DFT results

According to r2SCAN molecular dynamics, the recoil ejection of ZrF from the surface of (-111) surface of monoclinic ZrO2, originally clean, then F-substituted (O replaced by 2 F, 10.5 per nm²) (one trajectory at a recoil energy of 19.78 eV, collective outward-normal kick to ZrF including bridging ligands, 3 Zr-O, 4 Zr-F and 1 F-Zr surface bonds, Zr 4.33 Å below the highest atom, 1.33 nm² cell, 0 K, departing species defined as the kicked atoms and any ligands hanging on them, excluding any that split off) (remark: may be off, as the trajectory didn't conserve energy well) has a force pulling the departing fragment back (at 278.82 fs) of 0.30 eV/Å.
At the r2SCAN molecular dynamics level, the recoil ejection of Hf from the surface of m-HfO2(-111) bearing 2.3 nm⁻² terminal and 2.3 nm⁻² bridging OH, then with Cl substituted for OH at 3.1 nm⁻² (kick along the outward normal to the Hf atom, which has 5 Hf-O and 2 Hf-Cl bonds to the surface and lies 1.83 Å below the highest atom, 1.31 nm² cell at 0 K, one trajectory after a recoil of 20.13 eV, the departing fragment being the kicked atoms with any ligands that hung on them, less any that have broken away) shows a force pulling the departing fragment back (at 11.8 fs) of 6.66 eV/Å, a force pulling the departing fragment back (at 23.8 fs) of 8.14 eV/Å, a force pulling the departing fragment back (at 37.3 fs) of 7.12 eV/Å, a force pulling the departing fragment back (at 53.8 fs) of 7.10 eV/Å, a force pulling the departing fragment back (at 74.8 fs) of 5.96 eV/Å and a force pulling the departing fragment back (at 104.8 fs) of 5.87 eV/Å.
At the r2SCAN molecular dynamics level, the recoil ejection of GaCl from the surface of initially bare amorphous InGaZnO4, then modified (added HCl: 7.7 per nm²) (kick along the outward normal to the group GaCl as a whole with ligands that it shared with its neighbours, which has 3 Ga-O, 1 Ga-Cl and 1 Cl-Zn bonds to the surface and whose Ga lies 4.11 Å below the highest atom, 1.16 nm² cell at 0 K, one trajectory after a recoil of 12.54 eV, the departing fragment being the kicked atoms with any ligands that hung on them, less any that have broken away) (remark: may be off, as the trajectory didn't conserve energy well; a learned potential made the glass) shows a force pulling the departing fragment back (at 11.8 fs) of 5.20 eV/Å, a force pulling the departing fragment back (at 23.8 fs) of 3.43 eV/Å, a force pulling the departing fragment back (at 37.3 fs) of 2.89 eV/Å, a force pulling the departing fragment back (at 50.8 fs) of 3.18 eV/Å, a force pulling the departing fragment back (at 68.8 fs) of 1.67 eV/Å and a force pulling the departing fragment back (at 87.68 fs) of 2.97 eV/Å.